aluminum at the coincidence-lattice interface between the (001) faces of W and TiN, one solute atom per 0.80 nm², matched at 8:9 surface cells, rotated by 45°, TiN strained by -0.2% and -0.2%
functional: GGA-PBEsol
remark: the same calculation in r2SCAN missed its lab check; an idealized interface, with no sites tried inside the TiN
change in Griffith work of interfacial separation per solute atom (Rice-Wang, negative if embrittling), solute on the TiN fracture surface: 2.08 eV

Ti substituting for W at the coincidence interface of tetragonal WSi₂(110) with N-terminated TiN(111), one solute atom per 0.71 nm², matched at 4:9 surface cells, rotated by 0.2°, TiN strained by 1.2% and 0.4%
functional: r2SCAN meta-GGA
remark: this method missed its lab check; an idealized interface, with no sites tried inside the TiN; the fracture surfaces are metastable
change in Griffith work of interfacial separation per solute atom (Rice-Wang, negative if embrittling), solute on the WSi₂ fracture surface: 0.99 eV
change in Griffith work of interfacial separation due to the solute, per unit area, solute on the WSi₂ free surface after cleavage: 0.22 J m-2